First-principles data

Within PBEsol, tetragonal Al<sub>2</sub>TeSe<sub>4</sub> (space group I4/m, No. 87) is found to have an elastic modulus C<sub>13</sub> of 12.22 GPa, an elastic modulus C<sub>33</sub> of 89.12 GPa, an elastic modulus C<sub>44</sub> of 19.68 GPa, a ν<sub>H</sub> of 0.148, a longitudinal sound velocity v<sub>l</sub> (polycrystalline) of 3.367 km/s and a transverse acoustic velocity v<sub>T</sub> in polycrystalline form of 2.163 km/s. Within HSE06, orthorhombic Rh<sub>3</sub>CuZn<sub>2</sub> (space group Cmmm, No. 65) (remark: doubtful: it includes the strain energy of another functional's geometry) is found to have an E<sub>form</sub> of -0.3 eV per atom. hexagonal SrPt<sub>2</sub>Ge (11-20) (space group P6<sub>3</sub>/mmc, No. 194) (slab thickness = 10.8 Å) was studied in PBEsol, where its work function equals 3.9 eV. Within LDA, monoclinic CaP<sub>4</sub> (010) (space group P2<sub>1</sub>/c, No. 14) (slab thickness = 5.2 Å) is found to have an electron affinity χ of 4.6 eV. Within HSE06, Ag<sub>Mg</sub> (6-fold site) in orthorhombic CaMg<sub>4</sub>Rh (space group Pmma, No. 51) (site fraction 1/16) is found to have a substitution energy of 0.1 eV. Within BLYP, a 2D slab of In<sub>6</sub>Ga<sub>2</sub>TeSe<sub>7</sub> (remark: doubtful) is found to have a valence band maximum below the vacuum level of 5.5 eV. Within N12, monoclinic TiMo<sub>8</sub> (010) (space group C2/m, No. 12) (slab thickness = 6.6 Å) (remark: doubtful: it includes the strain energy of another functional's geometry) is found to have an E<sub>surf</sub> of 3.1 J/m². monoclinic Hf<sub>3</sub>Ta<sub>2</sub>S<sub>2</sub>Se<sub>8</sub> (space group Cm, No. 8) was studied in r2SCAN+D3(BJ), where its cell parameter a equals 22.39 Å, its unit-cell parameter b equals 3.608 Å, its lattice constant c equals 8.863 Å, its density equals 7.556 g/cm^3, its mean distance to the closest neighbouring atom equals 2.578 Å and its β (conventional cell) equals 102.0 °. hexagonal La<sub>3</sub>Rh<sub>2</sub>NiSn<sub>3</sub> (10-10) (space group P-62m, No. 189) (slab thickness = 19.4 Å) was studied in r²SCAN, where its E<sub>surf</sub> equals 1.1 J/m². Ti<sub>Mo</sub><sup>0</sup> (site 2 of 3) in orthorhombic TiMo<sub>3</sub>Te<sub>8</sub> (space group Pmm2, No. 25) (calculated in a cell of 24 atoms) was studied in r2SCAN+rVV10, where its mean outward NN displacement Δr around the defect equals 0.007 Å and its maximum host-atom displacement equals 0.046 Å. Within LDA, monoclinic Pt<sub>2</sub>Pd<sub>2</sub>Ni<sub>5</sub> (100) (space group C2/m, No. 12) (slab thickness = 10.4 Å) is found to have a DOS within ~0.2 eV of E<sub>F</sub> of 1.849 states/eV per atom, a near-E<sub>F</sub> spin polarization of -59.91 % and a largest local spin magnetic moment μ<sub>spin</sub> of 0.780 μ_B. Within SevenNet-l3i5 (machine-learned potential), Sn<sub>Cd</sub> in zinc-blende cadmium telluride (site fraction 1/16) is found to have a substitution energy of 0.9 eV. Within r²SCAN, Sb<sub>Zn</sub> in tetragonal Mg<sub>2</sub>HgZnS<sub>4</sub> (space group I-42m, No. 121) (site fraction 1/5) (remark: doubtful: the moment doesn't fit the electron count, so bands are partly filled on this k-mesh) is found to have a calculated width of the largest electronic gap close to E<sub>F</sub> of 1.376 eV and a calculated ε(lowest unoccupied) − ε(highest occupied) of 0.000 eV. Pt substituting for Au (next to 10 Ag and 2 Au) in Au3Ag7 (space group P-1) (1 in 9) was studied in r²SCAN, where its cell parameter a equals 4.120 Å, its unit-cell parameter b equals 5.780 Å, its lattice constant c equals 7.648 Å, its mean dopant-site bond length (CN = 12) equals 2.880 Å and its per-atom volume change ΔV/V<sub>0</sub> equals -0.589 %. Within MACE-MPA-0 (machine-learned potential), tetragonal SrCa<sub>2</sub>Pd<sub>2</sub> (100) (space group P4/mbm, No. 127) (slab thickness = 11.8 Å) is found to have an E<sub>surf</sub> of 0.5 J/m². orthorhombic lithium peroxide (110) (space group Pnma, No. 62) (slab thickness = 7.9 Å) was studied in PBEsol, where its E<sub>surf</sub> equals 0.9 J/m².